According to DFT (r2SCAN), a C vacancy near the interface of SiO2 on 4H-SiC(11-20) (on the 4H-SiC side, 3.8 Å from interface 2, site with 4 Si nearest neighbors) (remark: one site in one model; a metastable level in HSE06; a nearby site is lower; a lower state of another sort isn't counted; includes a wider rearrangement of the stack; the same calculation in HSE06 missed its lab check) has a transition level above valence band of 4H-SiC (+1/0) of 0.71 eV.